Calculated properties

Q: What does PBEsol give for a 2D form of Ge₂SiH?
A: The lattice parameter a is 6.855 Å, the unit-cell parameter b is 6.855 Å and the thickness between the outermost atoms is 10.33 Å.

Task: estimate the vdW-DF-cx result for the (001) surface of CoGa2 (P4/mmm) (22.8 Å film) (remark: doubtful: it includes the strain energy of another functional's geometry).
Answer: specific surface energy 1.4 J/m^2

Task: estimate the PBE result for rhombohedral Zn₂SSe (R3m).
Answer: lattice parameter a 3.953 Å and unit-cell edge length c 19.39 Å

Task: estimate the r²SCAN+rVV10 result for the point defect N_O in orthorhombic AgVOSe (Pmm2) (x_N = 25%).
Answer: mean density of states in a window of roughly ±0.4 eV centred on E_F 0.331 states/eV per atom, spin polarisation near the Fermi level 93.11 %, total magnetization of the cell 7 μB and maximum spin magnetic moment on a single atom 1.918 μB

Q: What does LDA give for the point defect V_Si⁰ (site 5 of 6) in trigonal Si₂CGe (P3m1) (36-site supercell)?
A: The mean density of states in a window of roughly ±0.4 eV centred on E_F is 0.254 states/eV per atom.

Task: estimate the LDA result for the point defect Oᵢ⁰ in cubic Li₂Y (Fd-3m) (24-site supercell) (remark: doubtful: the average over energy may be far from the value at the Fermi level itself, and can even change the other way).
Answer: mean density of states in a window of roughly ±0.4 eV centred on E_F 0.871 states/eV per atom

Task: estimate the PBEsol result for hexagonal TiCuSb (P6₃/mmc).
Answer: average volume per atom 17 Å^3/atom

Q: What does PBE give for orthorhombic KLiAu₂S₂(010) surface (Amm2) (film thickness 11.7 Å) (remark: doubtful: the cells may differ in a second way, such as a distortion that only some of them made, so their differences needn't come from the stated change)?
A: The EA is 2.6 eV.